Computed values

According to HSE06, the VMnCsCl<sub>6</sub> (11-20) surface in P312 (6.3 Å film) has an ionization potential (IP) of 7.52 eV. According to HSE06, the ordered Ga<sub>0.75</sub>Al<sub>0.25</sub>P<sub>0.5</sub>Sb<sub>0.5</sub> (11-20) surface in R3m (8.2 Å film) has an ionization potential (IP) of 5.35 eV. At the HISS level, the rhombohedral NdOF (0001) surface (6.5 Å film) shows an ionization potential (IP) of 7.27 eV. At the r²SCAN level, the (11-20) surface of CsKZn2As2 in P-3m1 (4.2 Å film) shows an ionization potential (IP) of 3.18 eV. At the TASK level, the BiAgSr (001) surface in P4/nmm (22.5 Å film) shows an ionization potential (IP) of 1.81 eV. According to r²SCAN, the ordered Mg<sub>0.2</sub>Cd<sub>0.4</sub>Zn<sub>0.4</sub>Se (11-20) surface in R3m (8.3 Å film) has an ionization potential (IP) of 6.06 eV. At the r²SCAN level, the ordered Cd<sub>0.6</sub>Zn<sub>0.4</sub>S<sub>0.6</sub>Te<sub>0.4</sub> (010) surface in Cm (4.2 Å film) shows an ionization potential (IP) of 5.97 eV. At the BLYP level, a freestanding sheet of PtZrSSe<sub>3</sub> (remark: doubtful) shows an ionization potential (IP) of 5.33 eV. At the PBEsol level, the wurtzite CdO (11-20) surface (7.2 Å film) shows an ionization potential (IP) of 6.00 eV. At the HLE16 level, the BeK<sub>2</sub>O<sub>2</sub> (010) surface in P2<sub>1</sub>/c (8.6 Å film) shows an ionization potential (IP) of 4.19 eV. According to r²SCAN, the PtRbCsC<sub>2</sub> (11-20) surface in P3m1 (8.2 Å film) has an ionization potential (IP) of 2.20 eV. At the r²SCAN level, the In<sub>5</sub>NAs<sub>3</sub>Sb (11-20) surface in R3m (4.2 Å film) shows an ionization potential (IP) of 5.43 eV.